Computed values

Compound  Symmetry  Case  Method  Remark  Result
ZrMoSn2S8  C2/m  +2.4% uniaxial strain along [100], other dimensions held  PBEsol  -  theoretical E$_{gap}$ 0.00 eV
calcium lanthanum oxide (CaLa$_2$O$_4$)  No. 227  cell parameters taken from CaY$_2$O$_4$  CAM-B3LYP  -  bulk modulus B$_0$ 188 GPa
Ir-Cu-Al compound Ir$_5$CuAl$_4$  No. 123  ε$_{biax}$ = -0.5% in the (001) plane  HSE06  -  theoretical E$_{gap}$ 0.00 eV
La-Pd-Tl compound La$_2$Pd$_2$Tl  No. 127  pressure: 4.5 GPa  v2-sregTM  doubtful  DOS within ~0.2 eV of E$_F$ 0.541 states/eV per atom
lanthanum bismuth sulfide (La$_4$BiS$_7$)  No. 115  -  GAM  doubtful: it includes the strain energy of another functional's geometry  enthalpy of formation -1.37 eV atom⁻¹
rock-salt yttrium monoselenide  -  pressure: 4.5 GPa  WC  -  DOS within ~0.2 eV of E$_F$ 0.463 states/eV per atom; average band velocity magnitude at E$_F$ 8.920 10⁵ m/s
Al$_3$BNP$_3$  No. 8  -  mBEEF  doubtful: it includes the strain energy of another functional's geometry  enthalpy of formation -0.52 eV atom⁻¹
N$_2$O (nitrous oxide)  No. 62  pressure: 4 GPa  GAM  -  average electron effective mass 1.79 m₀
CdGdAsO  No. 129  ε$_{biax}$ = -1.6% in the (001) plane  r2SCANh  -  largest local spin magnetic moment μ$_{spin}$ 6.782 μB
FeRh4AuGa2  P4/mmm  +3% biaxial strain in the (001) plane  PET-OMat-S (machine-learned potential)  doubtful: it relaxed to a cell whose proportions differ from the given one's by over 8%  V/N 14.6 Å^3/atom
Ge$_6$Se$_5$Te  No. 12  -0.5% strain applied along the [010] axis  r²SCAN  -  strain energy 0.155 meV per atom; uniaxial tensile stress (negative in compression) -0.332 GPa
nickel gallium arsenide (Ni$_5$GaAs)  No. 123  -  PET-OMat-S (machine-learned potential)  without LO-TO splitting  top zone-centre optical mode 298 cm^-1
Cr-Ru-Co-Al compound CrRuCo$_4$Al$_2$  No. 166  -  r²SCAN  -  DOS within ~0.2 eV of E$_F$ 0.351 states/eV per atom; spin polarization P close to the Fermi level 90.55 %; Voigt–Reuss–Hill shear modulus 107.9 GPa; Hill-averaged Young's modulus 276.8 GPa; elastic stiffness c11 390.6 GPa; elastic stiffness c12 140.6 GPa
KNa4Cl5  Immm  -  PBEsol  -  theoretical E$_{gap}$ 4.90 eV
Sb$_4$N$_6$O  No. 58  -  HSE06  -  enthalpy of formation 0.73 eV atom⁻¹
W$_2$SrBa$_3$O$_6$F$_8$  No. 1  -  PBEsol  -  enthalpy of formation -3.22 eV atom⁻¹